* MnCuZn6 (P4/mmm), -1% biaxial strain in the (001) plane: HSE (remark: without LO-TO splitting) highest zone-center phonon 210 cm⁻¹
* MoN2 (molybdenum nitride) (#194), [11-20] axis strained uniaxially by +2.4%: GGA-PBEsol (remark: without LO-TO splitting) highest zone-center phonon 1131 cm⁻¹